Computed values

We ran PBEsol on HSE06 geometries on the O-O pair (Oᵢ–Oᵢ) in cubic Y₂O₃ (charge +1, spin 1/2, about C1 symmetry, nucleus: Y with 6 O at 2.16 to 2.32 Å, 2.3 Å from the atom with the most spin) (remark: the isotropic part lacks core polarization) and found that its A_iso(⁸⁹Y) is 2.64 MHz and its Y-89 axial HFCC b (A∥ = a_iso + 2b) is -0.23 MHz.